DFT results

Pca2₁ ZrO2 with 6.25% Y on cation sites, compensated by vacancies on 1.56% of O sites, Zr30Y2O63 SQS supercell, one configuration, matched to the polar phase's (111) plane at -2% biaxial strain, own lowest-energy orientation by DFT-LDA (remark: not checked against measurements) → smallest of the three pseudocubic lattice parameters 5.007 Å, pseudocubic lattice parameter b_pc, with a_pc ≤ b_pc ≤ c_pc 5.034 Å, longest pseudocubic axis 5.172 Å
O_i in amorphous InGaZnO4 with a low mass density of 5.53 g/cm³, at a site where it rests at charge 0 as a peroxide ion, with O bonded to Zn at 1.98 Å, In at 2.17 Å, and O bonded to Ga at 1.99 Å, Zn at 2.05 Å, In at 2.57 Å, Fermi level at the conduction band minimum, against ½O2 by HSE06 (relaxed in HSE06) (remark: a learned potential made the glass; not checked against measurements, and a related check on crystals missed; one site in one model) → defect formation energy E^f[X^q] for q = 0 1.01 eV, defect formation energy E^f[X^q] for q = -1 0.43 eV, defect formation energy E^f[X^q] for q = -2 -0.83 eV